Q: What does DFT-r2SCAN give for LaRh₂AsP (space group #129)?
A: The nearest neighbours (Rh–P) is 2.35 Å, the nearest neighbours (Rh–As) is 2.52 Å and the nearest neighbours (La–P) is 3.15 Å.

Q: What does DFT-r2SCAN give for La₂Au₂Sn (space group #71)?
A: The nearest neighbours (Au–Au) is 2.81 Å, the nearest neighbours (Au–Sn) is 2.95 Å and the nearest neighbours (La–Au) is 3.21 Å.